r²SCAN ΔSCF on r²SCAN+rVV10 geometries run on bare Ru(0001) surface, surface Ru atom (bonded to 9 Ru, and to C of the adsorbate; 0.1 Å above the adsorbate-free surface's top heavy atom; one of 2 alike) beside intact adsorbed CH2, adsorbate coverage of 0.99 per nm² finished: E_B(Ru 3d5/2) (E_F = 0, calibrated to one experimental line) = 279.76 eV, ΔBE(Ru 3d5/2) vs. the substrate peak = -0.24 eV, initial-state component of the Ru 3d5/2 binding energy shift with respect to the substrate line = -0.18 eV, final-state relaxation term in BE(Ru 3d5/2) − BE(substrate Ru 3d5/2) = -0.06 eV